crystal & case & functional & remark & highest Hirshfeld atomic spin density on any F atom & integrated Hirshfeld spin density on the isopropoxy group \\
\hline
gaseous NbF4(OiPr)⁺ & doublet, cation of: tetrafluoro(isopropoxo)niobium & ωB97X-D3(BJ) & the ion is at best metastable & 0.01 & 0.97 \\